Calculated properties

At the RPA, on RPBE's structures level, the (100) surface of Hf3NbO (space group Pm-3m) (sites: 1) shows an adsorption energy ΔE_ads of H at the random-phase approximation (RPA) level of -0.70 eV.

At the RPA, on RPBE's structures level, the (001) surface of Mn3Pt4Ga (space group I4/mmm) (sites: 1) shows an adsorption energy ΔE_ads of H at the random-phase approximation (RPA) level of -0.45 eV.

According to RPA, on RPBE's structures, the Ti₂CN(101̄4) surface (space group R3̄m) (sites: 1) has an adsorption energy ΔE_ads of H at the random-phase approximation (RPA) level of 0.20 eV.

At the RPA, on RPBE's structures level, the Sr₂Pd₂Pt(112) surface (space group Immm) shows an adsorption energy ΔE_ads of H at the random-phase approximation (RPA) level of -0.66 eV, a RPA adsorption energy of CO of -1.57 eV and a RPA relative adsorption energy E_ad(H) − E_ad(CO) of 0.91 eV.

At the RPA, on RPBE's structures level, the (0001) surface of Ni2GaSi3 (space group R-3m) (sites: 1) shows an adsorption energy ΔE_ads of H at the random-phase approximation (RPA) level of -0.06 eV, a RPA adsorption energy of CO of -0.03 eV and a RPA relative adsorption energy E_ad(H) − E_ad(CO) of -0.03 eV.

At the RPA, on RPBE's structures level, the PtGaSi(100) surface (space group P4/nmm) (sites: 2) shows an adsorption energy ΔE_ads of H at the random-phase approximation (RPA) level of -0.49 eV, a RPA adsorption energy of CO of -0.59 eV and a RPA relative adsorption energy E_ad(H) − E_ad(CO) of 0.10 eV.

At the RPA, on RPBE's structures level, the (001) surface of NaSrPd4Si4 (space group P4/mmm) (sites: 2) shows an adsorption energy ΔE_ads of H at the random-phase approximation (RPA) level of -0.15 eV, a RPA adsorption energy of CO of -0.07 eV and a RPA relative adsorption energy E_ad(H) − E_ad(CO) of -0.09 eV.

According to RPA, on RPBE's structures, the NiIrGe₂(101) surface (space group Pmn2₁) (sites: 1) has an adsorption energy ΔE_ads of H at the random-phase approximation (RPA) level of -0.31 eV.

According to RPA, on RPBE's structures, the (110) surface of ScHfN2 (space group P4/mmm) (sites: 1) has an adsorption energy ΔE_ads of H at the random-phase approximation (RPA) level of -0.26 eV.

At the RPA, on RPBE's structures level, the (100) surface of IrO2 (space group Pa-3) shows an adsorption energy ΔE_ads of H at the random-phase approximation (RPA) level of -0.87 eV.

According to RPA, on RPBE's structures, the ordered RhIn₀.₅Ga₀.₅(102) surface (space group P4/mmm) (sites: 1) has an adsorption energy ΔE_ads of H at the random-phase approximation (RPA) level of -0.38 eV.

According to RPA, on RPBE's structures, the Nd₂IrCu(001) surface (space group P2₁/m) has an adsorption energy ΔE_ads of H at the random-phase approximation (RPA) level of -0.51 eV.

According to RPA, on RPBE's structures, the Ni₂PtSi₆(001) surface (space group C2/c) (sites: 2) has an adsorption energy ΔE_ads of H at the random-phase approximation (RPA) level of -0.24 eV, a RPA adsorption energy of CO of 0.22 eV and a RPA relative adsorption energy E_ad(H) − E_ad(CO) of -0.46 eV.

At the RPA, on RPBE's structures level, the (100) surface of HfZr3N4 (space group Pm-3m) (sites: 1) shows an adsorption energy ΔE_ads of H at the random-phase approximation (RPA) level of -0.38 eV.

At the RPA, on RPBE's structures level, the NbCoRu(112̄0) surface (space group P6₃/mmc) shows an adsorption energy ΔE_ads of H at the random-phase approximation (RPA) level of -0.79 eV.

At the RPA, on RPBE's structures level, the Zr₂MoSi₄As₂(001) surface (space group I4/mmm) (sites: 1) shows an adsorption energy ΔE_ads of H at the random-phase approximation (RPA) level of -0.16 eV.